DFT results

We ran r2SCAN + T-matrix and Boltzmann transport on aluminum-site germanium (Ge_{Al}) in 2H-AlN (defects of charge -1 at 1×10²⁰ cm⁻³, no scattering by free electrons or holes, mean over crystal directions) (remark: this method missed its lab check on dopants that give free carriers; the defect's scattering is probably a little low) and found that its lattice thermal conductivity at 300 K with defect scattering from force-constant changes only is 128 W/(m·K).
When interstitial Al in beta-MoSi2 [P6222] is calculated with r2SCAN meta-GGA (remark: the spin is unsure; a lower state may be missing; the guest may have taken a host atom's site), the unpaired-electron count n_unp at a net charge of +3 is 0.0, the unpaired-electron count n_unp at a net charge of +2 is 1, the unpaired-electron count n_unp at a net charge of +1 is 0.0 and the Al site-projected magnetic moment inside the PAW augmentation sphere, defect charge +2 is 0.00 μ_B.
We ran RPBE on r2SCAN+rVV10 geometries on isolated Ga atom on defective free-standing ML 1T-TiS2 (one V_S, upper S sublayer) (remark: the same calculation in r2SCAN+rVV10 missed its lab check) and found that its E_sheet + E_free atom − E_sheet+atom at the most stable site is 2.43 eV, its saddle-point energy for passing through, measured from the free-atom limit is -0.04 eV, its lowest-energy-site energy with respect to an adatom on the pristine monolayer is 0.05 eV and its saddle-point energy for permeation through the sheet, relative to an adatom on the pristine sheet is 2.43 eV.
When selenium-site antimony (Sb_{Se}) in alpha-GeSe (Δμ_i = 0 for all elements, relative to the elemental phases) is calculated with r2SCAN+rVV10 with HSE06 band edges (remark: not checked against measurements), the E_form (E_F at midgap) is 1.33 eV and the defect charge state q (E_F at midgap) is -1 e.
When TaCl4 on Si-terminated TaSi2(10-12) is calculated with detailed balance with unit sticking on r2SCAN+rVV10//rev-vdW-DF2 (remark: the same calculation in rev-vdW-DF2 missed its lab check on binding energies; some starts fell apart, so it may be short-lived), the log₁₀ of the desorption rate coefficient in s⁻¹ at 200 °C is -7.6, the log₁₀ of the desorption rate coefficient in s⁻¹ at 300 °C is -3.1 and the log₁₀ of the desorption rate coefficient in s⁻¹ at 400 °C is 0.0.
When a Ga atom (neighbours O at 1.88, 1.88, 1.98 and 1.99 Å; H at 1.80 Å; nearest metal In at 2.99 Å; 1.8 Å from the defect) at an O vacancy holding one H (charge +1; as H on metal; the missing O was bonded to 1 In, 1 Ga and 1 Zn; nearest metals Ga at 2.0 Å, In at 2.1 Å, Zn at 2.7 Å, In at 3.1 Å and Ga at 3.4 Å) in a-InGaZnO4 cooled at a rate of 270 × 10¹² K/s is calculated with HSE06 on r2SCAN geometries (remark: such values missed their lab check; a learned potential made the glass; the sign means little, as η is near 1), the gallium-71 quadrupolar coupling C_Q is -4.8 MHz and the EFG asymmetry parameter η is 0.86.
We ran r2SCAN+rVV10//rev-vdW-DF2 on acac(ads) + HCOOH(ads) → Hacac(ads) + HCOO(ads) on Cu(111) (Hacac: acetylacetone (enol), acac: acetylacetonate) (remark: the same calculation in rev-vdW-DF2 missed its lab check; no saddle, as the path falls straight to the products; the top lies below the separated reactants or products) and found that its ΔE_max of the proposed path vs. separately adsorbed reactants is -0.09 eV.
We ran rev-vdW-DF2 on adsorbed F atom (F_ad) on free-standing monolayer 1T-ZrS2 (remark: depends on the cell's size; not checked against measurements) and found that its uncharged-defect formation energy (μ from F2 gas) is -1.87 eV.